DFT results

crystal	symmetry	theory	result
Ba2Pd3ZnGe4	P-4m2	r2SCAN	resistivity times mean free path along worst axis 31.5 ×10⁻¹⁶ Ω m²
PdNiCo₂	No. 129	r2SCAN	resistivity times mean free path along worst axis 14.7 ×10⁻¹⁶ Ω m²; spin polarisation of current 55 %
Au₂NaSb₂	No. 12	r2SCAN+rVV10	resistivity times mean free path along worst axis 56.4 ×10⁻¹⁶ Ω m²
β-AlLuB₄	-	r2SCAN	resistivity times mean free path along worst axis 43.0 ×10⁻¹⁶ Ω m²
Sn₂Al₃RuSc₃	No. 189	r2SCAN	resistivity times mean free path along worst axis 50.8 ×10⁻¹⁶ Ω m²
Co₉TbSi₂	No. 141	r2SCAN	resistivity times mean free path along worst axis 22.7 ×10⁻¹⁶ Ω m²; spin polarisation of current 70 %
AgCuCa	No. 187	r2SCAN	resistivity times mean free path along worst axis 18.0 ×10⁻¹⁶ Ω m²
CrTeS	P3m1	r2SCAN+rVV10	resistivity times mean free path along worst axis 119 ×10⁻¹⁶ Ω m²; spin polarisation of current 5 %